{"formula": "Ti3VO8", "sg": "#21", "xc": "hybrid DFT (HSE06)", "ε∞": 5.21, "optical index n": 2.28, "birefringence": 0.301, "reflectivity below the band gap": 0.153, "electronic polarisability [Å³ per formula unit]": 19.2}
{"formula": "C12H6N2O4Pb", "sg": "#31", "xc": "hybrid DFT (HSE06)", "ε∞": 3.53, "optical index n": 1.88, "birefringence": 0.557, "reflectivity below the band gap": 0.093, "electronic polarisability [Å³ per formula unit]": 28.0}
{"formula": "YAlWO6", "sg": "P-31c", "xc": "DFT (r2SCAN)", "mean on-site interatomic force constant (IFC) for Y [N/m]": 177, "mean on-site interatomic force constant (IFC) for Al [N/m]": 304, "mean on-site interatomic force constant (IFC) for W [N/m]": 652, "mean on-site interatomic force constant (IFC) for O [N/m]": 246}
{"formula": "IrSi3P2", "sg": "#1", "xc": "DFT (r2SCAN)", "largest longitudinal component of the piezoelectric stress tensor in any direction [C/m²]": 0.16, "piezoelectric coefficient d33 maximized over crystal orientation [pC/N]": 0.6, "max. shear d coefficient [pC/N]": 1.0, "absolute hydrostatic piezoelectric constant dh [pC/N]": 0.7, "maximum longitudinal g coefficient [mV m/N]": 3.6, "largest squared electromechanical coupling coefficient for thickness vibration [%]": 0.1}
{"formula": "half-Heusler MgAuSn", "sg": "F-43m", "xc": "DFT (r2SCAN)", "square root of the per-axis mean-square displacement (MSD) of Mg at 298 K [angstrom]": 0.107, "square root of the per-axis mean-square displacement (MSD) of Au at 298 K [angstrom]": 0.094, "square root of the per-axis mean-square displacement (MSD) of Sn at 298 K [angstrom]": 0.089}
{"formula": "MgZr3N4", "sg": "#139", "xc": "DFT (r2SCAN)", "mean on-site interatomic force constant (IFC) for Mg [N/m]": 131, "mean on-site interatomic force constant (IFC) for Zr [N/m]": 248, "mean on-site interatomic force constant (IFC) for N [N/m]": 197}
{"formula": "CaTi2SnO6", "sg": "#38", "xc": "DFT (r2SCAN)", "C44 [GPa]": 42.6, "C55 [GPa]": 54.7, "C66 [GPa]": 100}
{"formula": "NaErS2", "sg": "R-3m", "xc": "DFT (r2SCAN)", "remark": "without LO-TO splitting", "maximum zone-center phonon frequency (no LO-TO splitting) [cm⁻¹]": 285}
{"formula": "β′-AuZn", "measured": "superconducting temperature = 0.4 K (CsCl type)", "xc": "DFT (r2SCAN)", "λe-ph": 0.74, "proportion of the total e-ph coupling strength λ carried by the three lowest-lying branches [%]": 86, "Tc [K]": 1.4, "superconducting critical temperature Tc (anisotropic calculation) [K]": 1.6, "McMillan Tc [K]": 1.6, "superconducting transition temperature from the Allen–Dynes formula [K]": 1.7}
{"formula": "Sb2Se2S", "sg": "#166", "xc": "r2SCAN+rVV10", "ΔE_hull [meV per atom]": 24, "atomisation energy per atom [eV/atom]": 3.09, "crystal density [g/cc]": 5.50, "ΔHf (incl. SOC) [eV/atom]": -0.266}
{"formula": "Rb3TlIn2O6", "sg": "#12", "case": "at 600 kelvin", "xc": "DFT (r2SCAN)", "median mean free path (MFP) of heat-conducting phonons [nm]": 12, "median group velocity of heat-carrying phonons [km s⁻¹]": 2.3, "median heat-carrier lifetime [ps]": 4.2}
{"formula": "LaPt2B", "sg": "#180", "case": "negative charge carriers (e⁻)", "xc": "r2SCAN+SOC", "remark": "The undoped crystal's own electrons and holes change the coefficient by 10 μV/K or more up to 10²¹ per cm³ at 300 K, up to 10²¹ at 600 K and up to 10²¹ at 900 K, and the second set's often at heavier doping and lower temperature too. Those values hang on the overlap, and on giving electrons and holes the same relaxation time. r2SCAN can close a real gap. HSE06 gives these bands no gap", "Seebeck coefficient S at T = 300 K and doping concentration 1e+18 cm⁻³ [μV K⁻¹]": 0, "Seebeck coefficient S at T = 300 K and doping concentration 1e+19 cm⁻³ [μV K⁻¹]": 0, "Seebeck coefficient S at T = 300 K and doping concentration 1e+20 cm⁻³ [μV K⁻¹]": 0, "Seebeck coefficient S at T = 300 K and doping concentration 1e+21 cm⁻³ [μV K⁻¹]": -1}
{"formula": "NiBi3", "sg": "#62", "xc": "r2SCAN+rVV10", "remark": "without LO-TO splitting", "maximum zone-center phonon frequency (no LO-TO splitting) [cm⁻¹]": 204}
{"formula": "Ag2TiTeO6", "sg": "#146", "case": "negative charge carriers (e⁻)", "xc": "r2SCAN+SOC", "Seebeck coefficient S at T = 600 K and doping concentration 1e+18 cm⁻³ [μV K⁻¹]": -520, "Seebeck coefficient S at T = 600 K and doping concentration 1e+19 cm⁻³ [μV K⁻¹]": -325, "Seebeck coefficient S at T = 600 K and doping concentration 1e+20 cm⁻³ [μV K⁻¹]": -157, "Seebeck coefficient S at T = 600 K and doping concentration 1e+21 cm⁻³ [μV K⁻¹]": -46}
{"formula": "BaIn2Si3O10", "sg": "#11", "case": "at 300 kelvin", "xc": "DFT (r2SCAN)", "median mean free path (MFP) of heat-conducting phonons [nm]": 42, "median group velocity of heat-carrying phonons [km s⁻¹]": 2.8, "median heat-carrier lifetime [ps]": 13}
{"formula": "CaLa2HfO6", "sg": "#14", "xc": "DFT (r2SCAN)", "mean atomic volume [Å^3/atom]": 14}
{"formula": "lakargiite (CaZrO3)", "xc": "DFT (r2SCAN)", "slope of the CB edge energy vs. temperature at T = 300 K in a fixed cell [meV/K]": -0.10, "fixed-lattice zero-point renormalisation of the conduction band edge [meV]": -205, "CBM renormalization at 300 K without thermal expansion [meV]": -213}
{"formula": "YMoN3", "sg": "#40", "case": "at 600 kelvin", "xc": "DFT (r2SCAN)", "frequency ω at which the normalized cumulative κL of 100 nm grains reaches 50% [cm⁻¹]": 90, "frequency ω at which the normalized cumulative κL of 100 nm grains reaches 90% [cm⁻¹]": 395}
{"formula": "kesterite-type Cu2ZnGeTe4", "case": "mobile holes (h⁺)", "xc": "r2SCAN+SOC", "remark": "The undoped crystal's own electrons and holes change the coefficient by 10 μV/K or more up to 10²⁰ per cm³ at 300 K, up to 10²⁰ at 600 K and up to 10²⁰ at 900 K, and the second set's often at heavier doping and lower temperature too. Those values, of which some even have their sign reversed, hang on the overlap, and on giving electrons and holes the same relaxation time. r2SCAN can close a real gap. HSE06 gives these bands a gap of 0.37 eV", "maximum power factor divided by relaxation time at 300 K [×10¹⁰ W/(m K² s)]": 4.9, "maximum power factor divided by relaxation time at 600 K [×10¹⁰ W/(m K² s)]": 19, "maximum power factor divided by relaxation time at 900 K [×10¹⁰ W/(m K² s)]": 38}
{"formula": "CaFeTaO5", "sg": "#15", "xc": "r2SCAN+U", "remark": "has imaginary modes", "lowest phonon frequency ω_min (imaginary shown as negative) [cm⁻¹]": -23, "phonon cut-off frequency ν_max [cm⁻¹]": 902}
{"formula": "Cu2HgSiTeS3", "sg": "#8", "case": "at 300 kelvin", "xc": "DFT (r2SCAN)", "force from third-order IFCs as % of that from second-order IFCs at classical thermal displacements": 22, "four-phonon scattering as a percentage of all scattering of heat-carrying phonons": 33, "percent of lattice heat conduction due to interband phonon tunneling": 12}
{"formula": "BaCuIn3", "sg": "I4mm", "xc": "DFT (r2SCAN)", "λe-ph": 0.39, "proportion of the total e-ph coupling strength λ carried by the three lowest-lying branches [%]": 31, "Tc [K]": 0.13, "superconducting critical temperature Tc (anisotropic calculation) [K]": 0.13, "McMillan Tc [K]": 0.15, "superconducting transition temperature from the Allen–Dynes formula [K]": 0.15}
{"formula": "BaTaF7", "sg": "#11", "xc": "DFT (r2SCAN)", "remark": "without LO-TO splitting", "maximum zone-center phonon frequency (no LO-TO splitting) [cm⁻¹]": 652}
{"formula": "IrSbP", "sg": "P21/c", "xc": "DFT (r2SCAN)", "electron Fröhlich parameter αe": 0.472, "electron polaron binding energy [meV]": 15, "polaron mass for electrons [m0]": 1.8, "mean polar LO phonon energy [meV]": 31}